## ZnHgCdTe3 [P3m1, no. 156], neutral V_Te (site 6 of 6), 36-atom host supercell, chemical potentials taken from the elemental phases
PBEsol results
defect formation energy: 2.17 eV

## TiHfTe4 [P2/m, no. 10]
rVV10 results
density of states within about 0.4 eV of the Fermi energy: 0.484 states/eV per atom

## FeMnB3(001) surface [Cmcm, no. 63], 8.8 Å slab
HSE06 results
work function: 5.06 eV

## UNa4O5 [I4/m, no. 87], neutral Na_i, periodic cell with 40 atoms
DD-r2SCANH results
calculated energy of the lowest unoccupied state relative to the highest occupied state: 0.000 eV
total spin magnetic moment of the cell: 1 μ_B
largest single-site spin moment (m_max): 0.227 μ_B

## elpasolite Cs2NaLaCl6 [Fm-3m], Ca substituting for Na, 1 in 4
r²SCAN results
substitutional energy: 0.62 eV

## Sc2AgLiSe4 [I-4, no. 82]
PET-OMAD-S (machine-learned potential) results
K_0: 40 GPa

## HgNaCsTe2 [I-4m2, no. 119]
r²SCAN results
calculated largest energy gap near the Fermi level: 0.789 eV
calculated energy of the lowest unoccupied state relative to the highest occupied state: 0.789 eV

## La2Rh3Au [R-3m], neutral Au vacancy, 24-atom cell
OFR2 results
density of states within about 0.4 eV of the Fermi energy: 0.716 states/eV per atom

## Pt2Ir2La2P3(100) surface [I-4m2, no. 119], 8.2 Å slab
SOGGA results
density of states within about 0.2 eV of the Fermi energy: 0.539 states/eV per atom

## MoSi2-type AlAu2, Ga_Al, 1 in every 16 substituted
AM05 results
remark: doubtful: it includes the strain energy of another functional's geometry
substitutional energy: 0.74 eV

## In2B2PAs3(010) surface [Cm, no. 8], 5.6 Å slab
r2SCAN+D3(BJ)-ATM results
ionization energy: 5.15 eV

## La6SiP2Se3 [C2/m, no. 12], neutral V_P, 36-atom host supercell, chemical potentials taken from the elemental phases
PBEsol results
defect formation energy: 3.91 eV

## hcp Fe [P63/mmc], Be substituting for Fe, 1 in 36
PBEsol results
remark: doubtful: it relaxed to a cell whose proportions differ from the given one's by over 8%
substitutional energy: 0.02 eV

## SiBi4Te7 [P-3m1, no. 164], Sb_Bi (site 1 of 2), 1 in every 16 substituted
r2SCAN+rVV10 results
substitutional energy: 0.30 eV

## Pt2Ge [P31m, no. 157]
r2SCAN+SOC results
density of states within about 0.4 eV of the Fermi energy: 0.218 states/eV per atom

## Nb3WCN3 [P3m1], B substituting for N (site 1 of 3), 1 in 12
LDA results
remark: doubtful: it includes the strain energy of another functional's geometry
substitutional energy: 3.75 eV